InAlO₃ (space group C2/m) by PBE -> average bond length from Al to its 4 closest atoms 1.802 Å